We ran r²SCAN on monoclinic CdRb2O2 [P2_1/c, monoclinic] and found that its enthalpy of formation is -1.2 eV/atom. We ran r²SCAN on monoclinic Cu2SiSe3 [Cc, monoclinic] (elements: metals) and found that its lowest E_f (antisite pair) is 1.56 eV. When interstitial H in Ca6Ni16Ge7 [Fm-3m] is calculated with r²SCAN, the net spin moment change of the simulation cell after inserting one hydrogen atom is -0.78 μ_B. We ran HSE on monoclinic Hf2B2O7 [P2_1/m, monoclinic] and found that its electronic contribution to the dielectric constant is 3.69, its lowest zone-centre optical mode frequency is 88 1/cm and its highest zone-centre vibrational frequency including the LO shift is 1258 1/cm. We ran r²SCAN on Ti3BeGe4Sb2 [P4/nmm] and found that its mean atomic volume is 17 Å³/atom. We ran r²SCAN+rVV10 on rhombohedral CrAuS2 [R-3m, rhombohedral] and found that its bulk modulus B is 92 GPa. When CaFeTiSb2(PO4)6 [R3] is calculated with r²SCAN+U, the mean atomic volume is 13 Å³/atom. We ran r²SCAN+rVV10 on triclinic SnCd15Hg8Se8S16 [P1, triclinic] and found that its mass per unit volume is 5.97 g/cm³, its ΔE vs. competing phases is 47 meV/atom and its crystal binding energy relative to isolated atoms is 2.64 eV/atom. When the (210) surface of IrOs2O6 [Pbcn] is calculated with r²SCAN, the surface energy is 1.6 J m-2. We ran r²SCAN on Sm2HfN3 [C2/c] and found that its elastic shear modulus is 131 GPa and its modulus of elasticity in tension is 318 GPa. When the (010) surface of Be2SnGeP4 [P2221] (slab: large) is calculated with the study of adsorption in HSE06 (starting from r²SCAN+rVV10's structures), the adsorption energy E_ads of CO calculated with the HSE06 hybrid functional is -0.47 eV. We ran HSE on trigonal SiCH2 [P3m1, trigonal] and found that its computed band gap is 5.0 eV.